First-principles data

CaCuO2 [P4/mmm], neutral Cu vacancy, 32-atom cell, from the pure elements by MACE-MPA-0 (machine-learned potential) → formation energy 1.00 eV
HfTaC2 [P4/mmm], neutral antisite Hf on the Ta sublattice (Hf_Ta), 32-atom supercell, elemental reference states by AM05 (remark: doubtful: it includes the strain energy of another functional's geometry) → formation energy -0.84 eV
MgNi4S8 [R-3m], neutral Ni vacancy (site 2 of 2), 26-atom cell, from the pure elements by PBE → formation energy 1.93 eV
ZrSeTe [P3m1], neutral Se interstitial (Se_i), 27-atom supercell, elemental reference states by LDA → formation energy 2.00 eV
PbZnSeTe [R3m], neutral antisite Te on the Pb sublattice (Te_Pb), 28-atom supercell, elemental reference states by PBE+D3(BJ) → formation energy 1.21 eV
Mo2S2SeTe [P3m1], neutral vacancy on the Te sublattice (V_Te), 24-atom supercell, elemental reference states by PBE+D3(BJ) → formation energy 1.95 eV
GeSiO4 [Cmmm], neutral vacancy on the Si sublattice (V_Si), 48-atom supercell, elemental reference states by PET-OMat-S (machine-learned potential) → formation energy 13.92 eV
Na2CuF4 [P21/c], neutral vacancy on the F sublattice (V_F) (3-fold site), 28-atom supercell, elemental reference states by PBEsol → formation energy 3.18 eV
In5As4Sb [Cm], neutral Sb interstitial (Sb_i), 30-atom supercell, elemental reference states by SevenNet-l3i5 (machine-learned potential) → formation energy 2.44 eV
K3NaCr2O8 [P-3m1], neutral O vacancy (site 2 of 2), 28-atom cell, from the pure elements by PBE → formation energy 4.25 eV
δ-WN [P-6m2], neutral B interstitial, 36-atom cell, N-rich by PBEsol → formation energy 3.07 eV
HfAl3 [C2/m], neutral antisite Al on the Hf sublattice (Al_Hf), 32-site supercell, μ_Hf at the Hf-rich limit by PBEsol → formation energy 2.79 eV
α-Ti [P63/mmc], neutral Ti vacancy, under +2.4% of biaxial strain in the (0001) plane, 36-atom cell, from the pure elements by PBE → formation energy 2.12 eV; vs experimental value: Ti (P63/mmc): vacancy formation energy = 1.27 eV
IrPt2Ni5Si8 [Pm], neutral antisite Pt on the Ni sublattice (Pt_Ni) (site 2 of 5), 32-atom supercell, elemental reference states by r²SCAN → formation energy -0.42 eV
Mg2InGa3O8 [R-3m], neutral vacancy on the O sublattice (V_O) (next to 2 Ga, 1 In and 1 Mg), 28-atom supercell, elemental reference states by PBEsol → formation energy 4.82 eV
WMoS2Se2 [P3m1], neutral vacancy on the S sublattice (V_S) (site 4 of 4), 36-atom supercell, elemental reference states by PBE+D3(BJ) → formation energy 3.60 eV
wurtzite SnC, neutral antisite Sn on the C sublattice (Sn_C), 36-site supercell, μ_C at the C-rich limit by r²SCAN (remark: doubtful: it includes the strain energy of another functional's geometry) → formation energy 1.33 eV
Ge2Si7C3 [Cm], neutral vacancy on the C sublattice (V_C) (site 2 of 3), 36-atom supercell, elemental reference states by MS2 (remark: doubtful: it includes the strain energy of another functional's geometry) → formation energy 0.78 eV
GeSi3 [R3m], neutral vacancy on the Si sublattice (V_Si) (next to 3 Ge and 1 Si), +1% biaxial strain in the (0001) plane (cubic {111}), 52-atom supercell, Si-rich conditions by MACE-MPA-0 (machine-learned potential) → formation energy 2.18 eV
MgZn3S2Se2 [P3m1], neutral Zn-on-Mg antisite, 32-atom cell, from the pure elements by PBE+D4 (remark: doubtful: the cell isn't fully relaxed) → formation energy 1.12 eV
wurtzite BN, neutral interstitial Li atom (Li_i), in-plane strain: +1.5% biaxial, plane: (0001), cell size: 48 atoms, μ_B at the B-rich limit by MS2 (remark: doubtful: it includes the strain energy of another functional's geometry) → formation energy 7.74 eV
TiNb2Al9 [C2/m], neutral vacancy on the Al sublattice (V_Al) (site 2 of 5), 36-atom supercell, elemental reference states by PBE → formation energy 2.72 eV
ScVSi2S2 [P4mm], neutral vacancy on the vanadium sublattice (v_V), 24-atom supercell, elemental reference states by revPBE (remark: doubtful: it includes the strain energy of another functional's geometry) → formation energy 2.08 eV
Li2TaNbO6 [R3], neutral vacancy on the Li sublattice (V_Li) (site 1 of 2), 40-atom supercell, elemental reference states by PBE (remark: doubtful: it includes the strain energy of another functional's geometry) → formation energy 5.09 eV